[DFT (r2SCAN)] intermetallic RbCoNiAl9 (P-6m2): mass per unit volume = 3.46 g/cm3, formation energy ΔEcp relative to the most competing phases = -17 meV per atom, cohesive energy Ec = 3.84 eV per atom, D(EF) = 0.11 per eV per atom
[RPBE] intermetallic Fe7Rh (Im-3m), (1 1 0) slab: DFT-RPBE adsorption energy E_ads of O = -0.74 eV, DFT-RPBE adsorption energy E_ads of C = 1.26 eV, difference in energy of adsorption (C minus O) at the GGA-RPBE level = 2.006 eV
[DFT (r2SCAN)] Pd5Si (palladium silicide) (C2/m), (2 0 -1) slab: surface energy per unit area = 1.6 J/m²
[DFT (r2SCAN)] Ba8Nb7ReO28 (barium niobium rhenium oxide) (Cm): rigidity modulus = 13 GPa, E = 37 GPa
[DFT (PBEsol)] Ti2HgN (titanium mercury nitride) (P6_3/mmc), (0001) slab: vacuum work function = 4.0 eV
[DFT (r2SCAN)] Pr2SiN3 (Cmce), (0 1 0) slab: surface energy per unit area = 0.9 J/m²
[DFT (r2SCAN)] Tl2(SeO3)3 (P2_1/c): E_f = -0.8 eV per atom
[DFT (r2SCAN)] BaHo2FeS5 (I4/mcm), (001) surface: surface energy per unit area = 0.7 J/m²
[r2SCAN+rVV10] Cu2GaAlTe4 (I-4): rigidity modulus = 28 GPa, E = 72 GPa
[DFT (r2SCAN)] Lu2HgO4 (lutetium mercury oxide) (C2/m): splitting between the lowest and next conduction bands at the conduction band minimum = 2.27 eV, minimum splitting between the top two valence bands near the VBM = 0.01 eV, effective hole mass mh* along the direction of smallest mass = 2.70 m₀, hole effective mass in the heaviest direction = 6.43 m₀, splitting between the spin-up and spin-down valence band maxima = 0.00 eV, VB1–VB2 splitting at the VBM = 0.11 eV
[r2SCAN+U] vanadium sesquioxide (V2O3) (C2/c), species: O2: ΔE for O2 release = 7.92 eV per molecule, mass loss as O2 in the first decomposition step = 3.6 %
[r2SCAN+rVV10] SrAs2 (P21/m): mass per unit volume = 5.16 g/cm3, formation energy ΔEcp relative to the most competing phases = 23 meV per atom, cohesive energy Ec = 3.60 eV per atom, D(EF) = 0.06 per eV per atom
[DFT (r2SCAN)] Sc5Si4 (P41212), (111) surface: surface energy per unit area = 1.5 J/m²
[r2SCAN+rVV10] intermetallic BaPtGa3 (Cmcm): volume = 21 Å3/atom
[DFT (r2SCAN)] Ag8Cd15Al8ReO32 (P1): mass per unit volume = 6.33 g/cm3, formation energy ΔEcp relative to the most competing phases = 186 meV per atom, cohesive energy Ec = 4.18 eV per atom
[hybrid DFT (HSE06)] BiInSeS2 (Pnma): computed band gap = 2.0 eV